Computed values

Calculations on Pt3Cu in Pmmm (+2.4% uniaxial strain along [001]) with PBE (remark: doubtful) yield a σ$_{uniaxial}$ (tensile > 0) of 3.294 GPa.

With PBE, we obtain for iridium (Ir) an elastic stiffness c44 of 256.3 GPa, a Poisson's ratio ν$_{H}$ in the Hill approximation of 0.239, a longitudinal sound velocity v$_{l}$ (polycrystalline) of 5.402 km/s, a v$_{t}$ (polycrystal) of 3.163 km/s and a Θ$_{D}$ (elastic) of 428.2 K. In the lab, Ir (Fm-3m) shows a C44 of 256 GPa (single crystal, 300 K), a Poisson's ratio of 0.262 (A1 (fcc)), a longitudinal speed of sound of 5.38 km/s (298 K), a transverse speed of sound of 3042 m/s, or 3.042 km/s (polycrystal, 293 K) and a Debye temperature of 425 K (A1).